Hf4GaC2Se (P-6m2, hexagonal) / r2SCAN+D3(BJ)-ATM / density of states within about 0.4 eV of the Fermi energy: 0.232 states/eV per atom
Pd4Au2Cu5 (C2/m, monoclinic) / OFR2 / density of states within about 0.4 eV of the Fermi energy: 0.442 states/eV per atom
CaLaGaSi (Amm2, orthorhombic), tin substitutional on silicon (SnSi), 1 in 7 / DFT (LDA) / density of states within about 0.4 eV of the Fermi energy: 0.554 states/eV per atom
CaPd7 (Fm-3m) / hybrid DFT (HSE06) / density of states within about 0.4 eV of the Fermi energy: 0.836 states/eV per atom
Ta3W2Mo3P8 (Pm, monoclinic), neutral antisite tungsten on the tantalum sublattice (WTa) (site 2 of 3), 32-atom cell / WC / density of states within about 0.4 eV of the Fermi energy: 0.413 states/eV per atom
L21 TiCu2Al / vdW-DF3-opt1 / density of states within about 0.4 eV of the Fermi energy: 0.454 states/eV per atom
D019 WIr3, palladium substitutional on iridium (PdIr), 1 in 18 / DFT-PBEsol / density of states within about 0.4 eV of the Fermi energy: 0.588 states/eV per atom
fluorite-type neptunium dihydride / hybrid DFT (HSE06) (remark: not the ground state; doubtful: the cells may be in different spin or electronic states, so their differences needn't come from the stated change) / density of states within about 0.4 eV of the Fermi energy: 0.413 states/eV per atom / DOS spin polarization near EF: 55.57 % / largest local spin magnetic moment μ_spin: 2.822 μ_B
MgMo2Si2 (P4/mbm, tetragonal), titanium substitutional on molybdenum (TiMo), 1 in 12 / HLE17 / density of states within about 0.4 eV of the Fermi energy: 0.321 states/eV per atom
ZrCuGe (I4/mmm, tetragonal) / HISS / density of states within about 0.4 eV of the Fermi energy: 0.234 states/eV per atom / G_Hill: 93.15 GPa / VRH-averaged elastic modulus E: 228.7 GPa / elastic modulus C11: 245.8 GPa / elastic modulus C12: 114.1 GPa / elastic modulus C13: 65.90 GPa
TiMo3S2Se6 (P3m1, trigonal), neutral sulfur vacancy defect (VS) (site 1 of 2), 48-atom cell / MS-PBEl / density of states within about 0.4 eV of the Fermi energy: 0.166 states/eV per atom
HfZrMoZn (P4mm, tetragonal), neutral antisite zirconium on the zinc sublattice (ZrZn), 32-atom cell / r2SCAN+SOC / density of states within about 0.4 eV of the Fermi energy: 0.814 states/eV per atom
CaPdAlSi2 (I-4m2, tetragonal), neutral silicon vacancy defect (VSi), 45-atom cell / vdW-DF-cx / density of states within about 0.4 eV of the Fermi energy: 0.257 states/eV per atom
fluorite-type cobalt disilicide, molybdenum substitutional on cobalt (MoCo), 1 in 8 / HSEsol / density of states within about 0.4 eV of the Fermi energy: 0.177 states/eV per atom
CaLa3Se4 (Pm-3m, cubic), neutral xenon interstitial (Xe_i), 32-atom cell / HISS / density of states within about 0.4 eV of the Fermi energy: 0.369 states/eV per atom
FeRh4AuGa2 (P4/mmm), neutral Au vacancy, 32-atom cell / optB88-vdW / density of states within about 0.4 eV of the Fermi energy: 0.824 states/eV per atom / DOS spin polarization near EF: 4.28 % / total spin moment ms of the cell: 15.93 μ_B / largest local spin magnetic moment μ_spin: 2.993 μ_B